Computed values

1. rock-salt TiN [Fm-3m], +1.5% biaxial strain in the (001) plane, other dimensions held: r2SCAN+D3(BJ) density of states N(E) averaged over approximately EF ± 0.2 eV 0.416 states/eV per atom, average Fermi velocity 7.150 10⁵ m/s, direction-averaged ωp 7.737 eV, in-plane Drude plasma frequency 7.683 eV, unscreened plasma frequency along c 7.842 eV, ρ0λ averaged over transport directions 6.105 10⁻¹⁶ Ω m²; vs observed: unstrained TiN (Fm-3m): plasma energy 7 eV
2. tetragonal NiAgCu2 [P4mm]: MACE-MPA-0 (machine-learned potential) (remark: without LO-TO splitting) highest optical phonon frequency at Γ 227 cm⁻¹
3. CO2 [Cc]: r2SCAN+D3(BJ) ε∞ (isotropic average) 3.067, direction-averaged n(0) 1.751; vs observed: CO2 (solid, Pa-3): refractive index 1.41 (at 589 nm)
4. orthorhombic Ti2NbAl3 [Cmmm]: PET-OMAD-S (machine-learned potential) compression modulus 114 GPa
5. cubic NaLiSe [F-43m]: r²SCAN conduction-band effective mass 0.29 m_e
6. cubic BaGaH5 [F-43m]: LDA atomic volume 11 Å³ per atom
7. monoclinic Si2S3O [C2]: r²SCAN compression modulus 33 GPa
8. tetragonal CsScO2 [P4/nmm]: r²SCAN calculated density 4.485 g/cm3, nearest-neighbor distance averaged over all atoms 2.216 Å, lattice parameter a 4.066 Å, c-axis lattice parameter 9.398 Å, avg. NN distance at the Cs site (5 neighbors) 3.069 Å
9. Al2B3P4N [R3m]: r2SCAN+SOC atomic volume 14 Å³ per atom
10. rhombohedral gallium oxide [R-3]: GGA-PBEsol lowest zone-centre optic mode frequency (negative when imaginary) 133.2 cm⁻¹, ε∞ (isotropic average) 4.248, direction-averaged n(0) 2.061; vs observed: Ga2O3 (C2/m): refractive index 1.93; Ga2O3 (β, C2/m): electronic permittivity 3.57
11. orthorhombic BaPdSe [Cmcm]: GAM atomic volume 28 Å³ per atom
12. rhombohedral PbZn4S4Te [R3m], lattice parameters set to CdZn4S4Te values: TASK theoretical band gap 1.1 eV
13. FeB [P-6m2]: HSE lowest zone-centre optic mode frequency (negative when imaginary) 562.5 cm⁻¹
14. rhombohedral ordered In0.2Al0.8P0.2As0.8 [R3m], uniaxial strain ε = +0.75% along [0001]: r²SCAN (remark: without LO-TO splitting) highest optical phonon frequency at Γ 433 cm⁻¹
15. rhombohedral CaMnF6 [R-3], uniaxial strain ε = -3% along [0001]: optB86b-vdW+U max. atomic spin moment ms 2.907 μ_B
16. rhombohedral ordered Zr0.25Ti0.75S2 [R-3m], external pressure of 3 GPa: GFN1-xTB (tight binding) (remark: without LO-TO splitting) highest optical phonon frequency at Γ 365 cm⁻¹
17. tetragonal Hf2Ge [I4/mcm], (001) biaxial strain, ε = -3%: LDA density of states N(E) averaged over approximately EF ± 0.2 eV 0.506 states/eV per atom
18. orthorhombic InGaAlN3 [Cmc21]: GGA-PBEsol polycrystalline shear wave velocity 3.872 km s⁻¹, θD^el 557.0 K
19. hexagonal Ti2Sn [P63/mmc]: r2SCAN+SOC (remark: doubtful: the average over energy may be far from the value at the Fermi level itself, and can even change the other way) density of states N(E) averaged over approximately EF ± 0.2 eV 0.470 states/eV per atom
20. KYSeTe [R3m]: mTASK theoretical minimum vertical band gap 3.854 eV
21. tetragonal aluminum phosphate [I-4]: r²SCAN shear modulus (VRH average) 23.97 GPa, E_VRH 54.08 GPa, C11 72.62 GPa, C12 -26.62 GPa, C13 17.77 GPa; vs observed: AlPO4 (α-quartz type, P3121): shear modulus 33.02 GPa (298 K, Hill average from single-crystal constants, ultrasonic pulse)
22. orthorhombic AuCrO2 [Cmcm]: SOGGA net spin moment 0.0 Bohr magnetons per atom
23. rhombohedral germanium carbide [R-3m], (0001) biaxial strain, ε = -1%: r²SCAN theoretical minimum vertical band gap 2.207 eV
24. tetragonal Al4RhNi [I422]: AM05 density of states N(E) averaged over approximately EF ± 0.2 eV 0.419 states/eV per atom
25. rhombohedral Pb2CdSnSe4 [R3m], uniaxial strain ε = -1.6% along [0001]: HSE mean lateral strain ε_lat 0.535 %
26. triclinic RbLi2InBr5Cl [P1]: r²SCAN calculated density 3.353 g/cm3, nearest-neighbor distance averaged over all atoms 2.693 Å, lattice parameter a 6.748 Å, unit-cell parameter b 6.760 Å, c-axis lattice parameter 8.872 Å, Cl–neighbour distance averaged over the 3 closest atoms 2.572 Å
27. rhombohedral La6IrO12 [R-3], uniaxial strain ε = +0.8% along [0001]: HSE max. atomic spin moment ms 1.493 μ_B, strain energy 0.476 meV atom⁻¹, uniaxial stress σ (positive in tension) 1.188 GPa
28. hexagonal W2TiMoTe8 [P-6m2], +1.5% uniaxial deformation along [11-20], cell otherwise fixed: rVV10 (remark: without LO-TO splitting) highest optical phonon frequency at Γ 266 cm⁻¹
29. tetragonal Al2CS [P-4m2], shear strain of +2.25% between the [001] and [110] directions: r²SCAN strain energy 2.214 meV atom⁻¹, σ_shear 2.079 GPa
30. rhombohedral CaGeIn4Se8 [R3m]: r²SCAN density of states N(E) averaged over approximately EF ± 0.4 eV 0.131 states/eV per atom
31. hexagonal RbAlSi [P-6m2]: AM05 formation energy per atom 0.0 eV atom⁻¹
32. Ge3Si11 [R3m], +2.4% uniaxial strain along [1-100]: Tersoff (force field) (remark: without LO-TO splitting) highest optical phonon frequency at Γ 517 cm⁻¹